Computed values

Crystal; Symmetry; Method; Heat of formation [eV per atom]
triclinic Ta₅MoC₅; P1, #1; r²SCAN; -0.65